Simulation summary

According to AM05, In12AuPtSr2 (#139) has a volume of 25.9 Å³/atom.